{"compound": "GdPdGe", "space_group": "P-62m", "method": "MVS", "density of states within about 0.2 eV of the Fermi level [states/eV per atom]": 0.282, "spin polarisation near the Fermi level [%]": 10.23, "largest spin moment on one atom [μB]": 6.825}
{"compound": "Ga7As6Sb", "space_group": "R3m", "method": "DFT-r2SCAN", "remark": "doubtful: the gap is so narrow that the bands may be crossed or inverted", "calculated band gap [eV]": 0.0}
{"compound": "C12H8AgN5O3", "space_group": "C2", "method": "HISS+SOC", "calculated band gap [eV]": 3.8}
{"compound": "La3SnN2", "space_group": "I4/mmm", "system": "P = 2 GPa", "method": "HSE12s", "density of states within about 0.2 eV of the Fermi level [states/eV per atom]": 0.364}
{"compound": "ordered VPdGe0.5Si0.5", "space_group": "Pmc21", "method": "r2SCAN+D3(BJ)-ATM", "density of states within about 0.4 eV of the Fermi level [states/eV per atom]": 0.668, "spin polarisation near the Fermi level [%]": 23.72, "largest spin moment on one atom [μB]": 1.419}
{"compound": "Al", "space_group": "Fm-3m", "method": "DFT-PBEsol", "density of states within about 0.2 eV of the Fermi level [states/eV per atom]": 0.387, "mean Fermi velocity [10⁵ m/s]": 14.78, "shear modulus (Hill average) [GPa]": 35.13, "Young's modulus (Hill average) [GPa]": 92.35, "Poisson's ratio (Hill average)": 0.315, "longitudinal speed of sound in a polycrystal [km/s]": 6.858, "expt.": "shear modulus = 25 GPa (approximate), Young's modulus = 70 GPa (fcc), Poisson's ratio = 0.33 (fcc), longitudinal speed of sound = 6.4 km/s (isotropic material)"}
{"compound": "MgCdZnSe3", "space_group": "P63mc", "system": "P = 6 GPa", "method": "DFT-HSE06", "change in volume [%]": -8.901}
{"compound": "RbKHgSb", "space_group": "P-6m2", "method": "DFT-r2SCAN", "lattice constant a [Å]": 5.634, "lattice constant c [Å]": 11.33, "density [g/cm³]": 4.768, "mean distance to the nearest neighbour [Å]": 3.435, "shortest distance from Hg to another atom [Å]": 3.253}
{"compound": "La3Al4Ge2", "space_group": "C2/m", "method": "DFT-r2SCAN", "density of states within about 0.2 eV of the Fermi level [states/eV per atom]": 0.356, "shear modulus (Hill average) [GPa]": 55.43, "Young's modulus (Hill average) [GPa]": 132.4, "Poisson's ratio (Hill average)": 0.194, "longitudinal speed of sound in a polycrystal [km/s]": 5.357, "transverse speed of sound in a polycrystal [km/s]": 3.300}
{"compound": "ScZr2Cu3Al3", "space_group": "Amm2", "method": "PBEsol+SOC", "volume [Å³ per atom]": 16}
{"compound": "C6H8Tl2O4", "space_group": "P-1", "method": "r2SCAN+D3(BJ)", "energy of formation [eV per atom]": -0.4}
{"compound": "Mg5Pd4Pt", "space_group": "P4/mmm", "method": "MACE-MPA-0 (machine-learned potential)", "remark": "doubtful: it relaxed to a cell whose proportions differ from the given one's by over 8%", "volume [Å³ per atom]": 16}